Simulation summary

At the r²SCAN ΔSCF on r²SCAN+rVV10 geometries level, an N atom (in C7H14HfN3; bonded to H, N and Hf; accepting an H bond from O, donating an H bond to O) of the adsorbed product of the step O-Hf(C5H5)(NMe2)2* + N2H4 → O-Hf(C5H5)(NMe2)(NHNH2)* + HNMe2 (earlier: HfCp(NMe2)3 binds at O-H and loses NMe2 as HNMe2) on (101)-oriented α-cristobalite SiO₂ with a single-silanol surface concentration of 4.9 × 10¹⁴ cm⁻² (at a coverage of 0.61/nm²) (remark: not checked against measurements; the product may have lower forms) shows a N 1s XPS chemical shift referenced to the N atom bonded to N and 2 H in the free N₂H₄ molecule of -1.39 eV, a ΔBE_initial-state(N 1s) vs. N bonded to 2 H and N in N₂H₄(g) of 0.74 eV and a core-hole screening contribution to the N 1s binding energy shift with respect to N bound to 2 H and another N in gaseous N₂H₄ of -2.13 eV.

According to RPBE ΔSCF on r²SCAN+rVV10 geometries, an N atom (in C4H12N2Ti; bonded to 2 C and Ti) of the adsorbed product of the step Ti(NMe2)3* → Ti(NMe2)2* + NMe2* (earlier: Ti(NMe2)4 dissociates at its bond to NMe2) on bare W(110) (coverage 0.88 per nm²) (remark: not checked against measurements; the product may have lower forms; the hole is probably overscreened in this small cell) has a N 1s BE shift vs. N bonded to 2 C and Ti in Ti(NMe2)4(g) (adsorbate-free surface WF added) of -0.32 eV.

At the RPBE ΔSCF on r²SCAN+rVV10 geometries level, an N atom (bonded to 2 C and Hf; one of 2 alike) of intact adsorbed HfCp(NMe2)3 on bare Al(111) (coverage 0.91 per nm²) (remark: not checked against measurements; the hole is probably overscreened in this small cell; a charge-transfer final state, so the main line may lie higher) shows a core-level N 1s binding-energy shift (relative to N bonded to 2 C and Hf in gaseous HfCp(NMe2)3, a mean over 3 such atoms, after adding the adsorbate-free surface's work function) of 0.48 eV.

At the PBEsol ΔSCF on r²SCAN+rVV10 geometries level, an N atom (in C4H12N2Si; bonded to 2 C and Si; N-C 1.38 to 1.45 Å, N-Si 1.75 Å) of the adsorbed product of the step N-SiH(NMe2)2* + H → N-SiH(NMe2)(NMeCH2)* + H2 (earlier: SiH(NMe2)3 binds at N-H and loses NMe2 as HNMe2) on β-Si₃N₄(0001) slab terminated by 6.0 NH₂ and 6.0 NH per square nanometer of surface (at a coverage of 0.67/nm²) (remark: not checked against measurements; the product may have lower forms) shows an E_B(N 1s) − E_B(N 1s, N bonded to 2 C and Si in gas-phase SiH(NMe2)3) of -0.69 eV.

According to PBEsol ΔSCF on r²SCAN+rVV10 geometries, an N atom (bonded to 2 C and Hf) of intact adsorbed Hf(NMe2)4 on clean β-Ga₂O₃(010) surface (at a coverage of 0.73/nm²) (remark: not checked against measurements; the surface is metastable, as it has a lower form; partly dissociated, with a bond stretched by over 18%; a bond of the surface opens) has a N 1s CLS vs. the N site with one Hf and 2 C as bonded neighbours in gas-phase TDMAHf of 0.67 eV.

According to r²SCAN ΔSCF on r²SCAN+rVV10 geometries, an N atom (in H3N2; bonded to H and N, and to 2 Cu of the surface) of the adsorbed product of the step N2H4 → NHNH2* + H* (N2H4 dissociates at a bond to H) on clean Cu(110) (at a coverage of 0.93/nm²) (remark: not checked against measurements; the product may have lower forms) has a N 1s binding energy shift with respect to N bound to 2 H and another N in gaseous N₂H₄ (adsorbate-free surface's work function added) of -2.71 eV, an initial-state contribution to the N 1s core-level shift relative to N bonded to 2 H and N in gas-phase N₂H₄ (work function of the adsorbate-free surface added) of 1.27 eV and a screening contribution to the N 1s binding energy shift with respect to N bound to 2 H and N in gaseous N₂H₄ (adsorbate-free surface work function added) of -3.98 eV.

At the PBEsol ΔSCF on r²SCAN+rVV10 geometries level, an N atom (bonded to 2 C and Hf, and to Pd of the surface; one of 3 alike) of intact adsorbed HfCp(NMe2)3 on clean Pd(111) (at a coverage of 0.95/nm²) (remark: not checked against measurements) shows a core-level N 1s binding-energy shift (relative to N bonded to 2 C and Hf in gaseous HfCp(NMe2)3, a mean over 3 such atoms, after adding the adsorbate-free surface's work function) of 0.96 eV.

According to r²SCAN ΔSCF on r²SCAN+rVV10 geometries, an N atom (bonded to 2 C and Al; accepting an H bond from O; one of 3 alike) of intact adsorbed Al(NMe2)3 on hydroxylated α-Al2O3(0001), with 15.3 bridging OH per nm² (coverage 0.73 per nm²) (remark: not checked against measurements) has an E_b(N 1s) − E_b(1s of N bonded to 2 C and Al in gaseous Al(NMe2)3) of -1.72 eV, an initial-state part of the N 1s shift (relative to N bonded to 2 C and Al in gaseous Al(NMe2)3) of -0.94 eV and a final-state (screening) part of the N 1s shift (relative to N bonded to 2 C and Al in gaseous Al(NMe2)3) of -0.78 eV.